First-principles data

## 4H-SiC (P6₃mc), Pᵢ defect, 4H polytype, charge +3
PBEsol (partly with r2SCAN force constants) + T-matrix results
remark: not checked against measurements; the defect's scattering is probably a little low; a charged defect's resonance can depend on the cell's size; from a small supercell, whose images affect the defect strongly; the force constants are rough
lowest resonance frequency in phonon scattering from the phase shifts, including broad resonances: 7.0 THz

## cubic diamond (C), Ba(C) defect, neutral
r2SCAN + T-matrix results
remark: not checked against measurements
lowest resonance frequency in phonon scattering from the phase shifts, including broad resonances: 5.4 THz

## ZnInGaO₄ (R3m), vacant O lattice site, ordered model, (1 Ga + 3 Zn)-coordinated O site, neutral
PBEsol (partly with r2SCAN force constants) + T-matrix results
remark: not checked against measurements; the real, disordered material conducts heat much less well; a lower structure may have been missed; this charge state may not be the stable one
lowest resonance frequency in phonon scattering from the phase shifts, including broad resonances: 2.1 THz

## AlN, Sr(Al) defect, charge -1
r2SCAN + T-matrix results
remark: not checked against measurements; the defect's scattering is probably a little low; a charged defect's resonance can depend on the cell's size
lowest resonance frequency in phonon scattering from the phase shifts, including broad resonances: 3.2 THz